Computed values

1. Pt2Ga5 (R-3m): HISS+SOC density of states within about 0.2 eV of the Fermi level 0.293 states/eV per atom
2. LiLa2CuO2S2 (P-4m2): hybrid DFT (HSE06) calculated band gap 3.40 eV
3. ScH3 (R-3c), at 10 GPa: WC density of states within about 0.2 eV of the Fermi level 0.084 states/eV per atom
4. AsNO (Cc): WC (remark: doubtful) hole mass (harmonic mean over directions) 1.907 m_e